1. α-cristobalite SiO2(101) with 4.9 single silanols per nm², band of the Si-O stretch of O bonded to Si and W (mixed with the W-O stretch of O bonded to Si and W; one mode per cell) at the reacting site after the step O-SiMe3* + WF6 → O-WF5* + SiMe3F (earlier: SiMe3(NMe2) binds at O-H and loses NMe2 as HNMe2), 1.6 nm² cell: PBEsol (remark: not checked against measurements; the product may have lower forms; rough, from few k-points) sum of the two in-plane components of the infrared intensity per cell 29 km/mol
2. amorphous InGaZnO4 with 6.9 OH per nm², band of the symmetric Sn-C stretch of CH3 bonded to Sn (one mode per cell) at the reacting site after the step O-SnMe3* + H2O → O-SnMe2(OH)* + CH4 (earlier: SnMe4 binds at O-H and loses Me as CH4), 1.2 nm² cell: PBEsol (remark: not checked against measurements; one small patch, and a learned potential made the glass; another conformer than in r2SCAN+rVV10; the product may have lower forms; rough, from few k-points) sum of the two in-plane components of the infrared intensity per cell 2.0 km/mol
3. β-Si3N4(0001) with 6.0 OH and 6.0 NH per nm², band of the antisymmetric Hf-Cl stretch of Cl bonded to Hf (2 modes per cell) at the reacting site after the step O-H* + HfCl4 → O-HfCl3* + HCl, 1.5 nm² cell: rev-vdW-DF2 (remark: not checked against measurements; the product may have lower forms; less sure, as it couples to atoms that were held) IR band intensity per simulation cell (electric field along the surface normal) 10 km/mol
4. otherwise H-covered Si(001)-2×1, band of the twist of GeH2 bonded to two Ge (one mode per cell) at the reacting site after the step Ge2H6(g) → Ge2H5* + H* (at the two atoms of one dimer (bare Ge and bare Ge)), 2.4 nm² cell: PBEsol (remark: not checked against measurements; the product may have lower forms) IR band intensity per simulation cell (electric field along the surface normal) 4.0 km/mol